Computed values

Compound	Functional	Remark	log10(k_des/s⁻¹) at 200 °C	log10(k_des/s⁻¹) at 300 °C	log10(k_des/s⁻¹) at 400 °C
AlH₂F on the Al-terminated (100) surface of RuAl	detailed balance with unit sticking on RPBE//rev-vdW-DF2	the same calculation in rev-vdW-DF2 missed its lab check on binding energies	-1.9	1.5	3.8
CH₃Br adspecies on the Si termination of tetragonal MoSi₂(112)	detailed balance with unit sticking on optB88-vdW//rev-vdW-DF2	the same calculation in rev-vdW-DF2 missed its lab check on binding energies	10.2	10.8	11.3